Simulation summary

A (100) slab of Mg3Zn2HgO6 in C2 (thickness t = 9.8 Å) was studied in PBE+U+D3(BJ), where its EA equals 4.57 eV. V_N (q = 0) (site 3 of 4) in ordered In0.25Al0.75N in P3m1 (supercell size: 32 atoms, reference: pure elements) was studied in r²SCAN, where its formation energy equals 5.98 eV. A neutral O interstitial in SnSi2Ge3 in P3m1 (24-atom cell) was studied in GGA-PBEsol, where its maximum displacement of a host atom from its unrelaxed position equals 0.442 angstrom. A (11-20) slab of SnGe2SeTe2 in P3m1 (thickness t = 4.2 Å) was studied in GGA-PBE, where its EA equals 3.70 eV. Within r2SCAN+SOC, the (10-10) surface of MoNbAs2 in P-3m1 (8.6 Å film) is found to have a WF of 4.59 eV. Within PET-MAD-S 1.6 (machine-learned potential), B_C (next to 1 Hf and 3 Mo) in Hf2MoSiC4 in P3m1 (1-in-16 replacement) is found to have a substitution energy of 0.71 eV. A (11-20) slab of InGaPAs in R3m (thickness t = 6.1 Å) was studied in HSE, where its calculated smallest valence-to-conduction band gap at the same k-point equals 1.172 eV. Within rev-vdW-DF2, a two-dimensional structure of BAs in P63/mmc (4-layer slab) is found to have an average nearest-neighbor distance of 1.958 angstrom and an average interlayer spacing of 3.699 angstrom. A (100) film of IrO2 (about 9 Å thick, with Se for the outermost O) was studied in GGA-PBEsol, where its WF equals 4.99 eV. Within GGA-PBEsol, Ta substituting for Ge in GeSiO4 in Cmmm (1 in 4) is found to have a net magnetic moment of the simulation cell (spin only) of 0.968 μB and a maximum local spin moment of 0.640 μB. Hf3N4 in Fd-3m was studied in GGA-PBE, where its harmonic average of the effective mass of holes over crystal directions equals 0.652 mₑ. Within PBE+D3, a (110) slab of B2 RbBr (thickness t = 17.3 Å) is found to have an ionisation energy of 5.27 eV. Within GGA-PBEsol, Co3FeNi2P4 in Pm is found to have an electronic DOS in a window of about ±0.4 eV centered on the Fermi energy of 0.408 states/eV per atom, a spin polarisation near the Fermi level of -23.88 % and a maximum local spin moment of 0.764 μB. ordered CdTe0.75S0.25 in P-43m was studied in PBEsol+D3(BJ), where its formation energy per atom equals -0.35 eV per atom. Within GGA-PBEsol, YPbPS in P4/mmm is found to have an elastic stiffness c33 of 171.6 GPa and an elastic stiffness c44 of 24.45 GPa. Within PW91, a (11-20) slab of O3-NaCoO2 in R-3m (thickness t = 4.4 Å) is found to have a calculated energy gap of 0.00 eV.